First-principles data

Q: What does r2SCAN with spin–orbit coupling + Boltzmann transport with a constant mean free path give for α-ZrSi in Pnma (r2SCAN structure, axes b < c < a) (remark: the same calculation in r2SCAN missed its lab check; a component's sign depends on the scattering that is assumed)?
A: The ordinary weak-field Hall coefficient at 295 K (negative if electron-like) (field along a) is -7.82 ×10⁻¹⁰ m³/C, the ordinary weak-field Hall coefficient at 295 K (negative if electron-like) (field along b) is -21.5 ×10⁻¹⁰ m³/C, the ordinary weak-field Hall coefficient at 295 K (negative if electron-like) (field along c) is 0.608 ×10⁻¹⁰ m³/C and the ordinary weak-field Hall coefficient at 295 K (negative if electron-like) (averaged over directions) is -9.59 ×10⁻¹⁰ m³/C.

Q: What does optB88-vdW//rev-vdW-DF2 give for the reaction SiN(CH3)2* → N(CH3)2* + Si* on Ni/Si-terminated NiSi(111) (remark: the same calculation in rev-vdW-DF2 missed its lab check)?
A: The activation barrier from the adsorbed reactant is 0.15 eV.